First-principles data

We ran DFT-r2SCAN on Tl$_{4}$Zr$_{3}$O$_{12}$ [P$\bar{1}$] and found that its magnetic moment per atom is 0.00 μB per atom.
We ran r2SCAN+U on the (110) face of HgMoO$_{4}$ (mercury(II) molybdate) [C2/c] (on: cation) and found that its NH$_{3}$ adsorption energy at a metal or metalloid cation site is -1.23 eV.
We ran r2SCAN+rVV10 on IrOsSbTeSeS [P21] and found that its calculated density is 10.73 g/cm³, its energy relative to competing phases is 86 meV atom⁻¹ and its E$_{coh}$ is 4.91 eV/atom.
When Ba4Zr3TiO12 [P4/mmm] is calculated with HSE06 with spin-orbit coupling where it matters, at 300 K, the n-type DOS effective mass m$_{d}$* at the HSE06 level is 1.18 m0.
When Ca$_{2}$CuGa$_{3}$P$_{4}$ [R3m] is calculated with DD-r2SCANH with spin-orbit coupling, the calculated energy gap is 0.70 eV.
When Sc$_{2}$WO$_{6}$ [P2/c] is calculated with DD-r2SCANH with spin-orbit coupling, the DD-r²SCANH E$_{g}$(min. direct) − E$_{g}$(fundamental) is 0.03 eV.
When LiRh$_{6}$In$_{5}$ [C2/m] is calculated with DFT-r2SCAN, the magnetic moment per atom is 0.00 μB per atom.
We ran r2SCAN+rVV10 on the (102) face of NaCuAl$_{2}$Te$_{4}$ [I$\bar{4}$] and found that its specific surface energy is 0.44 J/m².